DFT results

## AgAsS2 [R-3]
DFT-HSE06 results
computed band gap: 2.34 eV
experimental value: AgAsS2 (phase not stated): band gap = 2.08 eV (295 K, indirect, polarization perpendicular to crystal axis, indirect absorption edge)

## CaGeSeO6 [P312]
DFT-HSE06 results
computed band gap: 4.87 eV